Calculated properties

| Formula | Case | Functional | Remark | Result |
|---|---|---|---|---|
| 4H-SiC (P63mc) with In on 2.08% of the Si sites (1.0×10²¹ cm⁻³) | periodic array of neutral dopants, site beside 4 C (hexagonal), at the undoped r2SCAN lattice, site symmetry 3m, no spin-orbit coupling | r²SCAN | not checked against measurements; another form is close in energy, and other methods may prefer it | depth of the Fermi level below the VBM (pristine host, same hole density, compensating jellium) 0.162 eV |
| SiGe (F-43m) at 6.25% B occupancy of the Ge site (1.5×10²¹ B atoms per cm³) | ordered-alloy model without spin-orbit coupling, periodic arrangement of neutral dopant atoms, undoped bulk r2SCAN cell dimensions | HSE06 on r2SCAN geometries | not checked against measurements | depth of the Fermi level below the VBM (pristine host, same hole density, compensating jellium) 0.450 eV |
| Si (Fd-3m) with Tl on 3.12% of the Si sites (1.5×10²¹ cm⁻³) | periodic array of neutral dopants, at the undoped r2SCAN lattice, no spin-orbit coupling | TASK on r2SCAN geometries | not checked against measurements | height of the valence-band maximum (VBM) above the Fermi energy 0.381 eV; depth of the Fermi level below the CBM 1.129 eV |
| In-doped Si3Ge (P-4m2, 2.08% of Si sites substituted, 7.5×10²⁰ cm⁻³) | ordered alloy, periodic array of neutral dopants, site beside 2 Si and 2 Ge, at the undoped r2SCAN lattice, site symmetry mm2, no spin-orbit coupling | HSE06 on r2SCAN geometries | not checked against measurements; another form is close in energy, and other methods may prefer it | height of the valence-band maximum (VBM) above the Fermi energy 0.243 eV; depth of the Fermi level below the CBM 0.994 eV |
| P-4m2 Si3Ge doped with 1.5×10²¹ cm⁻³ Ga (12.5% of the Ge sites) | ordered-alloy model without spin-orbit coupling, periodic arrangement of neutral dopant atoms, undoped bulk r2SCAN cell dimensions | r²SCAN | not checked against measurements | rigid-band Fermi energy measured downward from the valence band edge of the dopant-free host at matched hole density 0.430 eV; density of states at the Fermi energy for a rigid-band model of the pristine host with equal hole density 5.9e+21 per eV per cm³ |
| InAs (F-43m) with Cd on 1.56% of the In sites (2.8×10²⁰ cm⁻³) | periodic array of neutral dopants, at the undoped r2SCAN+rVV10 lattice, no spin-orbit coupling | r²SCAN | not checked against measurements | rigid-band Fermi energy measured downward from the valence band edge of the dopant-free host at matched hole density 0.115 eV; density of states at the Fermi energy for a rigid-band model of the pristine host with equal hole density 3.7e+21 per eV per cm³ |
| Ga-substituted SiGe (F-43m, 1.56% Ga occupancy on the Ge site, 3.7×10²⁰ cm⁻³) | ordered-alloy model without spin-orbit coupling, periodic arrangement of neutral dopant atoms, undoped bulk r2SCAN cell dimensions | LAK on r2SCAN geometries | not checked against measurements | height of the valence-band maximum (VBM) above the Fermi energy 0.184 eV; depth of the Fermi level below the CBM 1.256 eV |
| 2H-MoSe2 (P63/mmc) with P on 1.56% of the Se sites (5.0×10²⁰ cm⁻³) | bulk layered crystal, periodic array of neutral dopants, at the undoped r2SCAN+rVV10 lattice, no spin-orbit coupling | LAK on r2SCAN+rVV10 geometries | not checked against measurements; the sampled k-points may miss some valleys | height of the valence-band maximum (VBM) above the Fermi energy 0.185 eV; depth of the Fermi level below the CBM 1.184 eV |
| P-4m2 Si3Ge doped with 1.5×10²¹ cm⁻³ B (4.17% of the Si sites) | ordered alloy, periodic array of neutral dopants, site beside 4 Si, at the undoped r2SCAN lattice, site symmetry -42m, no spin-orbit coupling | TASK on r2SCAN geometries | not checked against measurements; another form is close in energy, and other methods may prefer it | height of the valence-band maximum (VBM) above the Fermi energy 0.479 eV; depth of the Fermi level below the CBM 1.127 eV |
| Zn-doped GaN (P63mc, 2.08% of Ga sites substituted, 9.2×10²⁰ cm⁻³) | periodic neutral impurities, r2SCAN lattice of the undoped host, spin-orbit coupling neglected | HSE06 on r2SCAN geometries | not checked against measurements | depth of the Fermi level below the VBM (pristine host, same hole density, compensating jellium) 0.148 eV |
| SiGe (F-43m) at 6.25% In occupancy of the Ge site (1.5×10²¹ In atoms per cm³) | ordered-alloy model without spin-orbit coupling, periodic arrangement of neutral dopant atoms, undoped bulk r2SCAN cell dimensions | LAK on r2SCAN geometries | not checked against measurements | depth of the Fermi level below the VBM (pristine host, same hole density, compensating jellium) 0.440 eV |
| Zn-doped GaN (P63mc, 2.78% of Ga sites substituted, 1.2×10²¹ cm⁻³) | periodic neutral impurities, r2SCAN lattice of the undoped host, spin-orbit coupling neglected | TASK on r2SCAN geometries | not checked against measurements | rigid-band Fermi energy measured downward from the valence band edge of the dopant-free host at matched hole density 0.164 eV; density of states at the Fermi energy for a rigid-band model of the pristine host with equal hole density 1.2e+22 per eV per cm³ |
| crystalline germanium (Fd-3m) with 8.1×10²⁰ cm⁻³ of indium impurities occupying 1.85% of the lattice sites | periodically repeated neutral dopants, lattice constants fixed at the undoped r2SCAN values, no SOC, L-point conduction band edge | r²SCAN | not checked against measurements | rigid-band Fermi energy measured downward from the valence band edge of the dopant-free host at matched hole density 0.364 eV; density of states at the Fermi energy for a rigid-band model of the pristine host with equal hole density 3.7e+21 per eV per cm³ |
| germanium (space group Fd-3m) with a substitutional thallium concentration of 1.4×10²¹ atoms/cm³ (3.12 at.%) | periodically repeated neutral dopants, lattice constants fixed at the undoped r2SCAN values, no SOC, L-point conduction band edge | HSE06 on r2SCAN geometries | not checked against measurements | depth of the Fermi level below the VBM (pristine host, same hole density, compensating jellium) 0.492 eV |
| P-4m2 Si3Ge doped with 1.5×10²¹ cm⁻³ In (4.17% of the Si sites) | ordered alloy, periodic array of neutral dopants, site beside 2 Si and 2 Ge, at the undoped r2SCAN lattice, site symmetry mm2, no spin-orbit coupling | HSE06 on r2SCAN geometries | not checked against measurements; another form is close in energy, and other methods may prefer it | height of the valence-band maximum (VBM) above the Fermi energy 0.372 eV; depth of the Fermi level below the CBM 1.045 eV |
| Ge (Fd-3m) with In on 0.463% of the Ge sites (2.0×10²⁰ cm⁻³) | periodic array of neutral dopants, at the undoped r2SCAN lattice, no spin-orbit coupling, conduction band edge taken at L | TASK on r2SCAN geometries | not checked against measurements | depth of the Fermi level below the VBM (pristine host, same hole density, compensating jellium) 0.169 eV |